Task: estimate the r2SCAN meta-GGA result for Al at the coincidence interface of Rh(111) with N-terminated TiN(111) (most stable site, one solute atom per 1.00 nm², matched at 16:13 surface cells, rotated by 13.9°, TiN strained by -0.4% and -0.4%) (remark: an idealized interface, with no sites tried inside the TiN).
Answer: d_min(Al-Rh) at the Al solute 2.63 Å, net Bader charge of the Al solute 2.15 e, magnetic moment of the Al solute (Hirshfeld) 0.00 μ_B and site volume of the Al solute from Voronoi tessellation 13.5 Å³